{"formula": "S-adsorbed Ru(0001) (θ = 1.3 S/nm², initially adsorbate-free surface)", "case": "simulation cell with a 0.76 nm² cross-section parallel to the surface", "xc": "r2SCAN+rVV10", "mean Bader charge (added S bonded to 3 Ru, in an hcp hollow) [e]": -0.51, "mean S-Ru bond length (added S bonded to 3 Ru, in an hcp hollow) [Å]": 2.296}